Simulation summary

Q: What does GAM give for Ga3Ta3B (space group No. 44) (remark: doubtful: the cell and its end members may not have kept one structure)?
A: The mixing enthalpy with respect to Immm Ta3B4 and Immm Ta3Ga4 is 306.8 meV atom⁻¹.

Q: What does HSE06 give for Ga2Ta3B2 (space group No. 71) (remark: doubtful: the cell and its end members may not have kept one structure)?
A: The mixing enthalpy with respect to Immm Ta3B4 and Immm Ta3Ga4 is 225.4 meV atom⁻¹.